DFT results

1. Ru2RhPt [Pmma]: r²SCAN main component Vzz of the EFG tensor at Rh 1.87 ×10²¹ V/m², Rh quadrupolar asymmetry parameter ηQ 0.21
2. K₂AcRhO₅ [#71]: r²SCAN main component Vzz of the EFG tensor at K -3.13 ×10²¹ V/m², K quadrupolar asymmetry parameter ηQ 0.08, K quadrupolar coupling magnitude 4.57 MHz, highest K NQR frequency 2.29 MHz, main component Vzz of the EFG tensor at Rh -2.59 ×10²¹ V/m², Rh quadrupolar asymmetry parameter ηQ 0.62
3. Bi3AlTe6 [Cmc21]: r2SCAN+rVV10 main component Vzz of the EFG tensor at Al -1.21 ×10²¹ V/m², Al quadrupolar asymmetry parameter ηQ 0.08, Al quadrupolar coupling magnitude 4.28 MHz, highest Al NQR frequency 1.28 MHz
4. Zr₂Ni₂Ga [#127]: r²SCAN main component Vzz of the EFG tensor at Zr 5.02 ×10²¹ V/m², Zr quadrupolar asymmetry parameter ηQ 0.83, Zr quadrupolar coupling magnitude 21.4 MHz, highest Zr NQR frequency 5.81 MHz, main component Vzz of the EFG tensor at Ni 6.57 ×10²¹ V/m², Ni quadrupolar asymmetry parameter ηQ 0.18
5. SrSn4Te5 [Immm]: r2SCAN+rVV10 main component Vzz of the EFG tensor at Sr -2.57 ×10²¹ V/m², Sr quadrupolar asymmetry parameter ηQ 0.34, Sr quadrupolar coupling magnitude 19.0 MHz, highest Sr NQR frequency 3.13 MHz
6. VCo₂Pt₆ [#69]: r²SCAN main component Vzz of the EFG tensor at V -1.52 ×10²¹ V/m², V quadrupolar asymmetry parameter ηQ 0.45, V quadrupolar coupling magnitude 1.91 MHz, highest V NQR frequency 0.401 MHz, main component Vzz of the EFG tensor at Co -4.45 ×10²¹ V/m², Co quadrupolar asymmetry parameter ηQ 0.10
7. Sc5Re2C7 [Cmmm]: r²SCAN main component Vzz of the EFG tensor at Re -44.2 ×10²¹ V/m², Re quadrupolar asymmetry parameter ηQ 0.58, Re quadrupolar coupling magnitude 2071 MHz, highest Re NQR frequency 587 MHz
8. Cs3KNa2I6 [C2/m]: r2SCAN+rVV10 main component Vzz of the EFG tensor at K 0.77 ×10²¹ V/m², K quadrupolar asymmetry parameter ηQ 0.45, K quadrupolar coupling magnitude 1.12 MHz, highest K NQR frequency 0.578 MHz, main component Vzz of the EFG tensor at Na 0.187 ×10²¹ V/m², Na quadrupolar asymmetry parameter ηQ 0.47
9. LaY₂Pd₄Ga₂ [#12]: r²SCAN main component Vzz of the EFG tensor at Ga 7.59 ×10²¹ V/m², Ga quadrupolar asymmetry parameter ηQ 0.23, Ga quadrupolar coupling magnitude 31.4 MHz, highest Ga NQR frequency 15.8 MHz
10. RbMg4Bi2As [P4/mmm]: r2SCAN+rVV10 main component Vzz of the EFG tensor at Rb -0.47 ×10²¹ V/m², Rb quadrupolar asymmetry parameter ηQ 0.00, Rb quadrupolar coupling magnitude 1.53 MHz, highest Rb NQR frequency 0.766 MHz, main component Vzz of the EFG tensor at Mg -1.65 ×10²¹ V/m², Mg quadrupolar asymmetry parameter ηQ 0.24
11. Hf₃TiRh₂ [#99]: r²SCAN main component Vzz of the EFG tensor at Ti 1.33 ×10²¹ V/m², Ti quadrupolar asymmetry parameter ηQ 0.00, Ti quadrupolar coupling magnitude 7.95 MHz, highest Ti NQR frequency 1.70 MHz
12. SbSF [#62]: r2SCAN+rVV10 main component Vzz of the EFG tensor at Sb -28.0 ×10²¹ V/m², Sb quadrupolar asymmetry parameter ηQ 0.04, Sb quadrupolar coupling magnitude 368 MHz, highest Sb NQR frequency 110 MHz, main component Vzz of the EFG tensor at S 6.06 ×10²¹ V/m², S quadrupolar asymmetry parameter ηQ 0.54